gas-phase dissociation MgH(iPr)⁺ → Mg(iPr) + H⁺ / ωB97M-V//ωB97X-D3(BJ) (remark: not checked against measurements) / reaction energy for dissociation at 0 K: 8.86 eV
reaction SbOF$_3$⁺(g) → SbF$_3$(g) + O⁺(g) / ωB97M-V//ωB97X-D3(BJ) (remark: not checked against measurements) / reaction energy for dissociation at 0 K: 4.03 eV
gas-phase dissociation Ir(MeCp)(cod)⁺ → Ir(MeCp)⁺ + cod, cod: 1,5-cyclooctadiene / ωB97M-V//ωB97X-D3(BJ) (remark: not checked against measurements) / reaction energy for dissociation at 0 K: 4.82 eV
gas-phase dissociation Zn(SiMe3)⁺ → Zn⁺ + SiMe3 / ωB97M-V//ωB97X-D3(BJ) (remark: not checked against measurements) / reaction energy for dissociation at 0 K: 4.17 eV
Cl⁻ + CBr$_3$ dissociation channel of isolated CClBr$_3$⁻ / ωB97M-V//ωB97X-D3(BJ) (remark: not checked against measurements) / reaction energy for dissociation at 0 K: 0.81 eV
gas-phase fragmentation of the MoF$_5$(NH$_2$)⁻ anion to MoF$_4$(NH$_2$)⁻ and atomic fluorine / ωB97M-V//ωB97X-D3(BJ) (remark: not checked against measurements) / reaction energy for dissociation at 0 K: 4.18 eV
F⁻ + IrF$_4$ dissociation channel of isolated IrF$_5$⁻ / ωB97M-V//ωB97X-D3(BJ) (remark: not checked against measurements; includes a large, rough spin-orbit shift) / reaction energy for dissociation at 0 K: 3.62 eV
the gas-phase dissociation NH2F⁻ (in loosely held pieces) → NHF + H⁻ / ωB97M-V//ωB97X-D3(BJ) (remark: not checked against measurements) / reaction energy for dissociation at 0 K: 4.25 eV
the gas-phase dissociation LaCp2⁺ → LaCp + Cp⁺ / ωB97M-V//ωB97X-D3(BJ) (remark: not checked against measurements; a ground state's spin is unsure; spin-contaminated) / reaction energy for dissociation at 0 K: 8.04 eV
Cl⁻ + ZrClBr dissociation channel of isolated ZrCl$_2$Br⁻ / ωB97M-V//ωB97X-D3(BJ) (remark: not checked against measurements; a ground state's spin is unsure; spin-contaminated) / reaction energy for dissociation at 0 K: 3.13 eV
gas-phase dissociation AlMe(OH)2⁻ → AlMe(OH)⁻ + OH / ωB97M-V//ωB97X-D3(BJ) (remark: not checked against measurements; the ion is at best metastable) / reaction energy for dissociation at 0 K: 4.30 eV
gas-phase fragmentation of the PHCl$_2$⁻ anion to PCl$_2$⁻ and atomic hydrogen / ωB97M-V//ωB97X-D3(BJ) (remark: not checked against measurements) / reaction energy for dissociation at 0 K: 2.69 eV
the gas-phase dissociation Nb(NH2)5⁻ → Nb(NH2)4⁻ + NH2 / ωB97M-V//ωB97X-D3(BJ) (remark: not checked against measurements; a ground state's spin is unsure) / reaction energy for dissociation at 0 K: 3.76 eV
CoO⁻ → O⁻ + Co (gas phase) / ωB97M-V//ωB97X-D3(BJ) (remark: not checked against measurements; unsure, as CCSD(T) disagrees; a ground state's spin is unsure) / reaction energy for dissociation at 0 K: 4.11 eV
gas-phase dissociation Co(CO)(NO)(NCMe)⁺ → Co(NO)(NCMe) + CO⁺, NCMe: acetonitrile / ωB97M-V//ωB97X-D3(BJ) (remark: not checked against measurements; spin-contaminated) / reaction energy for dissociation at 0 K: 9.04 eV
gas-phase fragmentation of the SbH$_2$F⁻ anion to SbHF⁻ and atomic hydrogen / ωB97M-V//ωB97X-D3(BJ) (remark: not checked against measurements) / reaction energy for dissociation at 0 K: 1.70 eV
gas-phase dissociation Si(CH2SiMe3)Cl3⁻ → SiCl3⁻ + CH2SiMe3 / ωB97M-V//ωB97X-D3(BJ) (remark: not checked against measurements) / reaction energy for dissociation at 0 K: 1.41 eV
reaction IrOF$_2$⁺(g) → IrF$_2$(g) + O⁺(g) / ωB97M-V//ωB97X-D3(BJ) (remark: not checked against measurements; includes a large, rough spin-orbit shift) / reaction energy for dissociation at 0 K: 7.11 eV
gas-phase fragmentation of the SeOF$_2$⁻ anion to SeOF⁻ and atomic fluorine / ωB97M-V//ωB97X-D3(BJ) (remark: not checked against measurements) / reaction energy for dissociation at 0 K: 3.92 eV
gas-phase dissociation Zn(iBu)⁺ → Zn + iBu⁺ (rearranged) / ωB97M-V//ωB97X-D3(BJ) (remark: not checked against measurements; unsure, as CCSD(T) disagrees) / reaction energy for dissociation at 0 K: 0.12 eV
gas-phase fragmentation of the MoF$_5$(OH)⁻ anion to MoF$_4$(OH)⁻ and atomic fluorine / ωB97M-V//ωB97X-D3(BJ) (remark: not checked against measurements) / reaction energy for dissociation at 0 K: 4.22 eV
gas-phase dissociation IrCp(CO)(py)⁺ → IrCp(CO) + pyridine⁺, py: pyridine / ωB97M-V//ωB97X-D3(BJ) (remark: not checked against measurements; a ground state's spin is unsure) / reaction energy for dissociation at 0 K: 5.09 eV
gas-phase dissociation Cu(acac)(NH3)⁻ (in loosely held pieces) → Cu(NH3)⁻ + acac, acac: acetylacetonato / ωB97M-V//ωB97X-D3(BJ) (remark: not checked against measurements; the ion is at best metastable; a dipole-bound anion wouldn't show in this basis) / reaction energy for dissociation at 0 K: 3.22 eV
gas-phase dissociation CF2Cl2⁻ (much stretched) → CF2Cl + Cl⁻ / ωB97M-V//ωB97X-D3(BJ) (remark: not checked against measurements) / reaction energy for dissociation at 0 K: 0.55 eV